Calculated properties

1. BaV$_{2}$Si$_{4}$O$_{12}$ in C2/m, temperature: 300: Boltzmann equation in r2SCAN+U r2SCAN+U average phonon linewidth-to-frequency ratio at room temperature 2.2 %, wave-like tunneling fraction of the lattice thermal conductivity at room temperature from the Boltzmann transport equation with r2SCAN+U 12.61 %
2. V$_{3}$B$_{7}$O$_{13}$I in F$\bar{4}$3c, temperature: 300: Boltzmann equation in r2SCAN+U r2SCAN+U average phonon linewidth-to-frequency ratio at room temperature 3.2 %, wave-like tunneling fraction of the lattice thermal conductivity at room temperature from the Boltzmann transport equation with r2SCAN+U 25.75 %
3. La$_{5}$Co$_{3}$NbO$_{13}$ in P2$_{1}$, temperature: 300: Boltzmann equation in r2SCAN+U r2SCAN+U average phonon linewidth-to-frequency ratio at room temperature 3.5 %, wave-like tunneling fraction of the lattice thermal conductivity at room temperature from the Boltzmann transport equation with r2SCAN+U 27.85 %
4. Li$_{2}$VO$_{2}$Cl in C2/m, temperature: 300: Boltzmann equation in r2SCAN+U r2SCAN+U average phonon linewidth-to-frequency ratio at room temperature 6.0 %, wave-like tunneling fraction of the lattice thermal conductivity at room temperature from the Boltzmann transport equation with r2SCAN+U 11.68 %
5. alpha-CoV2O6 in C2/m, temperature: 300: Boltzmann equation in r2SCAN+U r2SCAN+U average phonon linewidth-to-frequency ratio at room temperature 3.4 %, wave-like tunneling fraction of the lattice thermal conductivity at room temperature from the Boltzmann transport equation with r2SCAN+U 9.49 %
6. KMoO$_{2}$ in R$\bar{3}$m, temperature: 300: Boltzmann equation in r2SCAN+U r2SCAN+U average phonon linewidth-to-frequency ratio at room temperature 1.3 %, wave-like tunneling fraction of the lattice thermal conductivity at room temperature from the Boltzmann transport equation with r2SCAN+U 1.40 %
7. tungsten(IV) oxide (WO$_{2}$) in Fm$\bar{3}$m, temperature: 300: Boltzmann equation in r2SCAN+U r2SCAN+U average phonon linewidth-to-frequency ratio at room temperature 0.9 %, wave-like tunneling fraction of the lattice thermal conductivity at room temperature from the Boltzmann transport equation with r2SCAN+U 0.71 %
8. TlCuO in I$\bar{4}$m2, temperature: 300: Boltzmann equation in r2SCAN+U r2SCAN+U average phonon linewidth-to-frequency ratio at room temperature 8.4 %
9. La$_{2}$Cu$_{2}$O$_{5}$ in Pnma, temperature: 300: Boltzmann equation in r2SCAN+U r2SCAN+U average phonon linewidth-to-frequency ratio at room temperature 2.9 %
10. Ac2Cu2O5 in Pbam, temperature: 300: Boltzmann equation in r2SCAN+U r2SCAN+U average phonon linewidth-to-frequency ratio at room temperature 3.3 %, wave-like tunneling fraction of the lattice thermal conductivity at room temperature from the Boltzmann transport equation with r2SCAN+U 12.96 %
11. 3R-copper aluminum dioxide, temperature: 300: Boltzmann equation in r2SCAN+U r2SCAN+U average phonon linewidth-to-frequency ratio at room temperature 1.9 %, wave-like tunneling fraction of the lattice thermal conductivity at room temperature from the Boltzmann transport equation with r2SCAN+U 0.28 %
12. Ca$_{2}$Co$_{11}$O$_{22}$ in P$\bar{1}$, temperature: 300: Boltzmann equation in r2SCAN+U r2SCAN+U average phonon linewidth-to-frequency ratio at room temperature 0.6 %
13. AgFeGe$_{2}$O$_{6}$ in C2/c, temperature: 300: Boltzmann equation in r2SCAN+U r2SCAN+U average phonon linewidth-to-frequency ratio at room temperature 3.5 %, wave-like tunneling fraction of the lattice thermal conductivity at room temperature from the Boltzmann transport equation with r2SCAN+U 23.93 %
14. Na$_{2}$PbNiO$_{4}$ in C2/m, temperature: 300: Boltzmann equation in r2SCAN+U r2SCAN+U average phonon linewidth-to-frequency ratio at room temperature 2.4 %
15. BaCu$_{3}$O$_{4}$ in Cmmm, temperature: 300: Boltzmann equation in r2SCAN+U r2SCAN+U average phonon linewidth-to-frequency ratio at room temperature 2.6 %, wave-like tunneling fraction of the lattice thermal conductivity at room temperature from the Boltzmann transport equation with r2SCAN+U 6.46 %
16. ZnNi$_{17}$O$_{18}$(SeO$_{3}$)$_{2}$ in R$\bar{3}$m, temperature: 300: Boltzmann equation in r2SCAN+U r2SCAN+U average phonon linewidth-to-frequency ratio at room temperature 1.6 %, wave-like tunneling fraction of the lattice thermal conductivity at room temperature from the Boltzmann transport equation with r2SCAN+U 7.09 %
17. Mg$_{16}$Ni$_{21}$O$_{40}$ in C2/m, temperature: 300: Boltzmann equation in r2SCAN+U r2SCAN+U average phonon linewidth-to-frequency ratio at room temperature 1.1 %, wave-like tunneling fraction of the lattice thermal conductivity at room temperature from the Boltzmann transport equation with r2SCAN+U 9.03 %
18. Rb2Ni3SbO8 in P-1, temperature: 300: Boltzmann equation in r2SCAN+U r2SCAN+U average phonon linewidth-to-frequency ratio at room temperature 1.7 %, relative coherence contribution to the lattice thermal conductivity at room temperature (r2SCAN+U) 7 %
19. CdVO$_{3}$ in Cmcm, temperature: 300: Boltzmann equation in r2SCAN+U r2SCAN+U average phonon linewidth-to-frequency ratio at room temperature 5.5 %, wave-like tunneling fraction of the lattice thermal conductivity at room temperature from the Boltzmann transport equation with r2SCAN+U 8.79 %
20. KV$_{3}$Si$_{2}$O$_{9}$ in P6$_{3}$/mmc, temperature: 300: Boltzmann equation in r2SCAN+U r2SCAN+U average phonon linewidth-to-frequency ratio at room temperature 1.1 %, wave-like tunneling fraction of the lattice thermal conductivity at room temperature from the Boltzmann transport equation with r2SCAN+U 4.59 %